| formula | space group | method | B_0 [GPa] | experiment |
|---|---|---|---|---|
| Nb₄ErC₅ | #166 | DFT (r2SCAN) | 272 | - |
| Ho₂O₂CN₂ | #164 | DFT (r2SCAN) | 138 | - |
| PaRhBa₂O₆ | #225 | DFT (r2SCAN) | 156 | - |
| Li2Tm2Zn15 | R-3m | DFT (r2SCAN) | 87 | - |
| PdCaF₄ | #140 | DFT (r2SCAN) | 86 | - |
| dolomite-type BaTi(BO3)2 | R-3 | DFT (r2SCAN) | 106 | - |
| lithium hydride (LiH) | #194 | DFT (r2SCAN) | 30 | LiH (Fm-3m): bulk modulus = 31.4 GPa (polycrystal, 298 K, 7Li isotope, adiabatic, ultrasound) |
| Tl3SeCl | Pnma | r²SCAN+rVV10 | 24 | - |